PBEsol on HSE06 geometries gives a Sb dopant on an Al site (Sb_Al) in alpha-Al2O3 (q = -3, S = 1/2, approximately C1 symmetry) (remark: this charge is never the stable one) a spin population summed over all Al atoms of 0.15 electrons, a spin population summed over all O atoms of 0.47 electrons and a spin population summed over all Sb atoms of 0.38 electrons.
r²SCAN on HSE06 geometries predicts that P on N's site in wurtzite AlN (P63mc) (charge +3, spin 1/2, about C1 symmetry) (remark: a lower, rearranged state exists) has a spin population summed over all Al atoms of 0.14 electrons, a spin population summed over all N atoms of 0.36 electrons and a spin population summed over all P atoms of 0.50 electrons.